Simulation summary

## Mg6LaCu2 [P4/mmm], Ca_{Mg} (site 2 of 3), sublattice concentration 1/24
r²SCAN results
density of states N(E) averaged over approximately E_F ± 0.4 eV: 0.521 states/eV per atom

## Pt8PdCu2 [P-1], neutral Pd-on-Cu antisite, 33-atom cell
HSE results
density of states N(E) averaged over approximately E_F ± 0.4 eV: 0.795 states/eV per atom

## Hf5Ga [Cmmm]
mBEEF results
density of states N(E) averaged over approximately E_F ± 0.4 eV: 0.994 states/eV per atom

## YSc2AlC [P4/mmm]
HSE12s results
density of states N(E) averaged over approximately E_F ± 0.4 eV: 0.184 states/eV per atom

## Fe3Pt2Ni3 [P4mm], neutral Pt vacancy (next to 8 Fe and 4 Ni), 32-atom cell
BEEF-vdW results
density of states N(E) averaged over approximately E_F ± 0.4 eV: 1.003 states/eV per atom
DOS spin polarization near E_F: -52.20 %
net spin magnetisation per cell: 43.88 Bohr magnetons
max. atomic spin moment m_s: 2.939 Bohr magnetons

## FeCo9 [P-6m2], Ni_{Co} (site 5 of 5), 11.1% Ni doping
PBEsol+SOC results
density of states N(E) averaged over approximately E_F ± 0.4 eV: 1.029 states/eV per atom
net spin magnetisation per cell: 15.7 Bohr magnetons
max. atomic spin moment m_s: 2.385 Bohr magnetons
highest atom-resolved orbital moment m_L in absolute value: 0.079 Bohr magnetons

## Ti5V7 [P-3m1], Ta_{Ti} (next to 6 V), sublattice concentration 1/15
HISS results
density of states N(E) averaged over approximately E_F ± 0.4 eV: 1.197 states/eV per atom

## TaMoSi [P-62m], Mn_{Mo}, sublattice concentration 1/9
HSE results
density of states N(E) averaged over approximately E_F ± 0.4 eV: 0.234 states/eV per atom

## LaIr2Al3 [Cmcm], Al_{La}^{0}, supercell of 24 atoms
GGA-PBEsol results
density of states N(E) averaged over approximately E_F ± 0.4 eV: 0.433 states/eV per atom

## Cr2InSe4 [I4_1/amd], Al_{In}, sublattice concentration 1/4
GGA-PBEsol results
density of states N(E) averaged over approximately E_F ± 0.4 eV: 0.377 states/eV per atom
DOS spin polarization near E_F: 33.41 %
net spin magnetisation per cell: 25.82 Bohr magnetons
max. atomic spin moment m_s: 3.076 Bohr magnetons

## ordered Sn0.25Ge0.75 [Cm]
r²SCAN+SOC results
density of states N(E) averaged over approximately E_F ± 0.4 eV: 0.055 states/eV per atom

## Sr2Pd4ZnSi3 [P-4m2]
vdW-DF3-opt2 results
density of states N(E) averaged over approximately E_F ± 0.4 eV: 0.516 states/eV per atom

## PtNi2CuAl4 [Pmmm], Mn_{Ni} (site 2 of 2), sublattice concentration 1/8
GAM results
density of states N(E) averaged over approximately E_F ± 0.4 eV: 0.377 states/eV per atom

## Hf2Si [I4/mcm], Li_{Hf}, sublattice concentration 1/16
r²SCAN+rVV10 results
density of states N(E) averaged over approximately E_F ± 0.4 eV: 0.553 states/eV per atom

## Nb6PdGa [Pm-3], In_{Ga}, sublattice concentration 1/4
AM05 results
density of states N(E) averaged over approximately E_F ± 0.4 eV: 1.187 states/eV per atom

## W6Si3C2N [P2]
HSE results
density of states N(E) averaged over approximately E_F ± 0.4 eV: 0.335 states/eV per atom
excess enthalpy over a mechanical mixture of Pmm2 W2SiN and Pmm2 W2SiC: -10.48 meV/atom